Calculated properties

r2SCAN meta-GGA gives monoclinic Nd2PdPb in #11 a crystallographic density Dx of 8.82 g/cm³, an E_compound − E_competing phases of 46 meV/atom and a Fermi-level density of states of 0.58 per eV per atom.